cubic titanium(III) nitride in Fm-3m, V_Ti–B complex, nearest neighbors of B: 3 N by r²SCAN → closest B-N contact 1.50 angstrom, d(B–V_Ti) with the vacancy at the nearest ideal Ti site 0.94 angstrom